First-principles data

| crystal | system | functional | remark | minimum bond distance r_min(C–H) [Å] | longest C–H bond [Å] | shortest C–C bond length [Å] | C-C bond length (max) [Å] | perpendicular height above the outermost heavy atom of the adsorbate-free substrate [Å] |
|---|---|---|---|---|---|---|---|---|
| α-cristobalite SiO2(101) with OSiMe3 and OH coverages of 2.4 and 2.4 nm⁻² | C atom (in a molecule with no bond to the surface; bonded to 2 H and 2 C) of intact adsorbed (3-aminopropyl)triethoxysilane, coverage 0.61 per nm² | r2SCAN+rVV10 | one of several forms of this termination | 1.09 | 1.10 | 1.52 | 1.53 | 0.3 |